First-principles data

Ba4NaO12Ta3 (space group Im-3m, cubic) / r2SCAN+rVV10 (remark: doubtful) / hole effective mass m_h* harmonically averaged over directions 3.465 m_0